Al(CH₂CHCH₂)(C₂H₅) adspecies on the Al termination of Ni₂Al₃(101̄1) | r2SCAN+rVV10//rev-vdW-DF2 (remark: the same calculation in rev-vdW-DF2 missed its lab check) | ΔEf (vs. Al(s), CH₄(g), H₂(g)) 3.19 eV
CH₃N(CH₃)CH₂CH₂NCH₃ adspecies on the Al termination of NiAl(100) | rev-vdW-DF2 (remark: this method missed its lab check) | energy of formation from CH₄(g), NH₃(g) and H₂(g) 2.69 eV
SiHCl₂ on Si-terminated tetragonal WSi₂(112) with 14.5 preadsorbed Si atoms/nm², cell cross-section 1.24 nm^2 | r2SCAN+rVV10//rev-vdW-DF2 (remark: the same calculation in rev-vdW-DF2 missed its lab check on clean surfaces; an adsorbed state may be short-lived; the search may have missed a lower arrangement of the layer) | energy of formation from HCl(g), SiH₄(g) and H₂(g) -2.82 eV | coverage-induced change in adsorption energy from the clean surface (positive if weaker) -0.03 eV
CH3CHOH adsorbed on Ru(0001) precovered with 1.3 hfac per nm², 1.59 nm² cell, hfac: hexafluoroacetylacetonate | RPBE//rev-vdW-DF2 (remark: the same calculation in rev-vdW-DF2 missed its lab check on clean surfaces) | energy of formation from CH₄(g), H₂O(g) and H₂(g) 2.38 eV
CHCHCCHC on the Mo/Si-terminated (110) surface of tetragonal MoSi₂ | RPBE//rev-vdW-DF2 (remark: the same calculation in rev-vdW-DF2 missed its lab check) | formation energy (reference species: CH₄(g), H₂(g)) 7.10 eV
Cl_i defect in amorphous In-Ga oxide, cation ratio In:Ga = 1:5, relative to ½Cl₂ with EF at the conduction band minimum, for a site whose q = -1 configuration is chloride, Cl bridging In at 2.52 Å and Ga at 2.66 Å | DFT (r2SCAN) (remark: a learned potential made the glass; not checked against measurements; one site in one model; includes a lasting rearrangement of the glass) | formation energy of the defect in the -1 charge state -0.88 eV
SiHSiH(ads) on Ir(100) | rev-vdW-DF2 (remark: this method missed its lab check; some starts fell apart, so it may be short-lived) | formation energy (reference species: SiH₄(g), H₂(g)) -3.51 eV
CH3O adsorbed on Rh(211) precovered with 1.7 hfac per nm², 1.78 nm² cell, hfac: hexafluoroacetylacetonate | rev-vdW-DF2 (remark: this method missed its lab check on clean surfaces; the layer has a lower arrangement that the search missed; the search may have missed a lower arrangement of the layer) | energy of formation from CH₄(g), H₂O(g) and H₂(g) 0.36 eV